| crystal | symmetry | system | functional | remark | result |
|---|---|---|---|---|---|
| bond-breaking attack by aqueous H2O2, whose O–O bond stays intact, on the Sc–O bond of the Sc-silicate model cluster Sc(OH)2(H2O)–OSi(OH)3 | - | extra explicit waters: 3, etchant: 1 M, path: new group binds to the metal first | B3LYP-D4/C-PCM | this method missed its lab check; the metal has fewer neighbors than in many solids, so may react far more easily than its film; the metal may hold too few waters; ωB97M-V's barriers on metals are below measured ones; forms with a further bridge, which can be much lower, were left out | free energy difference at 25 °C between the two points that fix the ωB97M-V barrier (upper minus lower) 46.7 kJ/mol |
| substitutional Zn on an Al site near the amorphous Al2O3/amorphous InGaZn4O7 interface | - | 5-coordinated site (all O) in amorphous Al2O3, 0.9 Å away from interface 2 | HISS | one site in one model; not converged with the cell's size; the same calculation in HSE06 missed its lab check | ε(0/-1) − E_VBM, a-InGaZn4O7 1.39 eV |
| nitrogen interstitial in the subsurface region of NbSi2(10-12) (Si-terminated) | - | most favorable subsurface site in the top 2.15 Å for the most weakly adsorbed atom at a coverage of 9.8 N atoms per nm² (10 per supercell), the rest left on the surface | rev-vdW-DF2 | this method missed its lab check on pure metals; the layer reconstructs the surface, and other reconstructions may be lower | E − E(N on surface) -0.43 eV |
| PSG with a cation fraction P/(P + Si) of 1/9 (model Si32P4O74) | - | reaction P-O + H2S → P-SH + H-O of one molecule with one P-O bond, prior to reaction, with the molecule alongside one representative 1.56 Å bond between the attacked P, bound to 4 O, and the leaving O, bridging 1 P and 1 Si at 153° | r2SCAN+rVV10 | the glass is a bond-switching model | Bader effective charge of the P being attacked 3.77 e; q_Bader(leaving O) -1.60 e; QTAIM charge of the molecule's S atom 0.00 e; QTAIM charge of the transferred H atom 0.08 e |
| H-terminated Si(100)-(2×1) (one H per dimer atom) | - | band of the Si-H stretch of SiH bonded to three Si (3 modes per cell) at the reacting site before the step Si-H* + Hf(NEt2)4 → Si-Hf(NEt2)3* + HNEt2, 1.2 nm² surface cell | rev-vdW-DF2 | - | intensity-weighted mean harmonic frequency 2081 1/cm |
| decomposition of surface-bound Ni(CO)3 to surface-bound Ni(CO)2 and CO on aluminum-terminated NiAl(100) | - | - | RPBE//rev-vdW-DF2 | - | Ea from the adsorbed reactant 0.00 eV |
| InGaZnO4 | - | PKA on the O sublattice, layered Ga/Zn-ordered structure (b < a < c), PKA bonded to 2 Ga and 2 Zn, 182-atom supercell at 0 K, recoil along [0.73 1 0.09], 38° from aiming at a bonded neighbour, passing 0.5 Å from the O atom 3.2 Å ahead, one trajectory after a 15.7 eV recoil | r2SCAN molecular dynamics | may be off, as a trajectory didn't conserve energy well | displacement of the primary knock-on atom from its lattice site at 313.27 fs 2.69 Å; displacement of the primary knock-on atom from its lattice site at 470.76 fs 2.83 Å |
| m-ZrO2 | - | vacancy–Nb defect pair (V(O)–Nb(Zr)), charge 0, spin 1/2, on the O site with 4 Zr at a mean 2.21 Å, about C1 symmetry, nucleus: Zr with 6 O at 2.04 to 2.25 Å, 3.46 Å from the atom with the most spin | DD-PBE0 on HSE06 geometries | hardly checked against measurements for such a metal; the isotropic part is numerically unsure by about 3 MHz; the isotropic part lacks core polarization | ⁹¹Zr Fermi contact term A_iso 6.95 MHz |
| zinc-blende InP | F-43m | H–Sn defect pair (H(i)–Sn(In)), lowest-energy configuration for each charge state | DFT-HSE06 | the pair may not be bound | Ω_rel for q = +2 with EF at the valence-band maximum 17.0 Å3; relaxation volume for q = +2, EF at the CBM 45.4 Å3; lowest (most negative or least positive) strain derivative of the formation energy among defect orientations, (001) biaxial tension, charge state +2, Fermi level at the valence band maximum -82 meV/%; largest (most positive) strain derivative of the formation energy among defect orientations, (001) biaxial tension, charge state +2, Fermi level at the valence band maximum -62 meV/%; strain sensitivity of the defect formation energy under [110] uniaxial tensile stress, signed minimum over orientations (q = +2, Fermi level at VBM) -57 meV/%; max ∂E_form/∂ε for [110] uniaxial stress, tension positive, maximum taken over orientations, charge state q = +2, εF = VBM -22 meV/% |
| reaction AlH3(N(CH3)3)* → AlH3* + N(CH3)3* on Al-terminated RuAl(100) precovered with 2.5 (EtCp) per nm² | - | supercell area of 1.61 nm² | harmonic transition-state theory on optB88-vdW//rev-vdW-DF2 | the same calculation in rev-vdW-DF2 missed its lab check on clean surfaces' barriers; the barrier may be too high, as the path starts above the reactants' lowest state; the layer rearranges into a higher form than its reference, and a lower one may exist; the search may have missed a lower arrangement of the layer; any barrier to entering the layer is left out; only an estimate, as no saddle converged; may be too fast, as any rise to the separated fragments isn't counted | log10 of the unblocked reaction probability per gas-surface encounter at 300 °C (no blocking by the layer) 0.0 |
| a single Sn adatom on Cu(110) | - | - | transition-state theory on r2SCAN+rVV10 | this method missed its lab check on barriers; the prefactor is assumed, and may be tenfold off | single-path rate of place exchange between adatom and surface atom at 25 °C 3.1e+06 s⁻¹; single-path rate of place exchange between adatom and surface atom at 100 °C 4.4e+07 s⁻¹; single-path rate of place exchange between adatom and surface atom at 250 °C 9.1e+08 s⁻¹; single-path rate of place exchange between adatom and surface atom at 400 °C 4.9e+09 s⁻¹ |
| TiN | Fm-3m | ordered alloy with Cl on 1 of 8 N sites, neutral Ti8N7Cl cell of symmetry Fm-3m | DFT-r2SCAN | good to about 1 Å³ | solute-induced change in volume ΔV per atom of chlorine, referenced to the pure matrix 12.2 Å3 |
| α-cristobalite SiO2(101) with 4.9 single silanols per nm² | - | reaction O-H* + SiMe4 → O-SiMe3* + CH4 (first ligand exchange), 1.63 nm² cell | HSE06-D3(BJ)//r2SCAN+rVV10 with a CCSD(T) cluster correction | not checked against measurements | ΔE_ads of the pre-reaction complex (negative when bound) -0.47 eV; ΔE_rxn (separated reactants → separated products) -1.69 eV; reaction energy from isolated reactants to adsorbed products (before desorption) -1.89 eV; gaseous product desorption energy 0.19 eV |
| regular Si–O bond, near-interface, SiO2 on Ge(001) | - | 1.8 Å into the amorphous SiO2 from interface 1, total charge 0, reaction: Si-O + H2 → Si-H + H-O | RPBE | one path at one site in one model; may include a change elsewhere in the stack; not checked against measurements | energy change from the isolated neutral site and gaseous H2 to the initial state 0.14 eV; ETS − E(site⁰) − E(H2, gas) 2.54 eV; final-state energy relative to the isolated neutral site and gas-phase H2 1.40 eV |
| surface reaction N2H4(ads) → 2 NH2(ads) on Rh(211) with 1.7 preadsorbed Cp ligands per nm² | - | supercell area of 1.78 nm² | r2SCAN+rVV10//rev-vdW-DF2 | the same calculation in rev-vdW-DF2 missed its lab check on clean surfaces' barriers; the search may have missed a lower arrangement of the layer; the slab's lower magnetic state isn't used; the clean surface's cell may differ in width | ΔEa,app (covered − clean), with gas-phase reference states 0.29 eV |
| attack of HF in water that breaks the Si-Si bond of SiF3-Si(SiH3)(GeH3)2 (a model cluster for SiGe) | - | associative pathway, 3 additional explicit waters, etchant concentration 1 mol/L | LC-ωPBE-D3(BJ)/SMD//B3LYP-D4 | this method missed its lab check; the change with temperature is unreliable; B3LYP-D4 and ωB97M-V disagree, so the saddle may be misplaced; a lower path may exist | log10 of the per-bond transition state theory rate in s⁻¹ at 80 °C in 1 M etchant -4.0 |
| cubic GaAs | - | Ga–C defect pair (Ga(As)–C(As)), lowest-energy configuration for each charge state | DFT-HSE06 | the spin is unsure | Ω_rel for q = +1 with EF at the valence-band maximum -14.4 Å3; relaxation volume for q = +1, EF at the CBM 4.4 Å3; lowest (most negative or least positive) strain derivative of the formation energy among defect orientations, (001) biaxial tension, charge state +1, Fermi level at the valence band maximum 44 meV/%; largest (most positive) strain derivative of the formation energy among defect orientations, (001) biaxial tension, charge state +1, Fermi level at the valence band maximum 90 meV/%; strain sensitivity of the defect formation energy under [110] uniaxial tensile stress, signed minimum over orientations (q = +1, Fermi level at VBM) -22 meV/%; max ∂E_form/∂ε for [110] uniaxial stress, tension positive, maximum taken over orientations, charge state q = +1, εF = VBM 65 meV/% |
| amorphous Ga-Zn oxide (Ga:Zn = 1:1) | - | O atom (of a hydroxyl; neighbours Zn at 1.89 Å (which has 2 O), Zn at 1.97 Å (4 O); H at 0.984 Å; 0.98 Å from the defect) at interstitial H (charge -1; as a hydroxyl; nearest metals Zn at 2.3 Å, Zn at 2.4 Å, Ga at 2.6 Å, Zn at 2.9 Å and Ga at 2.9 Å) | r2SCAN ΔSCF | a learned potential made the glass; metals trap two of the electrons; includes a lasting rearrangement of the glass; without the cell's charged background, about 0.2 eV higher per unit of positive charge | ΔEB(O 1s) with respect to the pristine-film O average 0.84 eV |
| fluorinated w-ZnO(10-10), 11.9 F nm⁻² | - | Cl atom (in BCl2; bonded to B; one of 2 alike) of reacted BCl3 (split into BCl2 (on O) and Cl (on Zn)), surface concentration Γ = 0.75 nm⁻² | r2SCAN ΔSCF on r2SCAN+rVV10 geometries | not checked against measurements; the surface is metastable, as it has a lower form; other products may be lower | Cl 2p3/2 XPS chemical shift referenced to the Cl atom bonded to B in the free BCl3 molecule -0.49 eV; initial-state term of ΔEB(Cl 2p3/2) relative to Cl attached to B in BCl3 gas 0.72 eV; core-hole screening part of the Cl 2p3/2 CLS relative to Cl bonded to B in an isolated BCl3 molecule -1.21 eV |
| HF-induced splitting of In(OH)2(H2O)-OIn(OH)2(H2O) (In2O3 model cluster) at its In–O bond with H3O⁺ as co-reactant under aqueous conditions | - | 3 additional explicit water molecules, 1 M preassociated etchant, incoming ligand binds to the metal first | ωB97M-V/SMD//B3LYP-D4 | this method missed its lab check; a structure keeps a stray imaginary mode; includes the metal's uptake of water; the metal may hold too few waters; forms with a further bridge, which can be much lower, were left out | ΔE_elec of Int1 (incoming non-aqua ligand coordinated to the metal, bond not yet cleaved) relative to infinitely separated reactants -231.0 kJ/mol |
| Cl interstitial in amorphous In-Ga-Zn-O (In:Ga:Zn = 3:1:1) | - | averaged over sites | DFT-r2SCAN | a learned potential made the glass; not checked against measurements; a lower hop is often missed; one hop doesn't show how mobile it is | lowest single-hop migration barrier of Cl, charge -1 1.08 eV |
| Σ11 (332)[1-10] symmetric tilt grain boundary in rock-salt TiC | - | - | PBEsol + Landauer transport | the same calculation in r2SCAN missed its lab check on pure metals' clean boundaries | RA product 13.1 fΩ m²; average reflection probability R 81.2 %; conductance per area from the Landauer formula 0.06174 ×10¹⁵ S/m² |
| SiH3N(CH3)2* → SiH2N(CH3)2* + H* on the Si-terminated TaSi2(10-12) surface with 7.9 CH3O/nm² preadsorbed | - | supercell area of 1.53 nm² | harmonic transition-state theory on optB88-vdW//rev-vdW-DF2 | the same calculation in rev-vdW-DF2 missed its lab check on clean surfaces' barriers; the surface itself rearranges; the layer rearranges into a lower form than its reference; an adsorbed state may be short-lived; it may split as it lands; the layer has a lower arrangement that the search missed; counts from the reactant's rearranged layer; the top may be too high, as its layer is in a higher form than the reactant's; the search may have missed a lower arrangement of the layer; may include a further rebuilding of the surface; may be too fast, as any rise to the separated fragments isn't counted | log10 of the forward rate constant in s⁻¹ at 200 °C -5.8; log10 of the forward rate constant in s⁻¹ at 300 °C -3.2; log10 of the forward rate constant in s⁻¹ at 400 °C -1.3 |
| BiSbTe3 | P2/m | Ba incorporated on the Bi sublattice (Ba(Bi)), chemically ordered alloy | DFT-HSE06 | this method missed its lab check | most positive stable charge state 0.00 e; lower end of the stable charge-state range -1 e |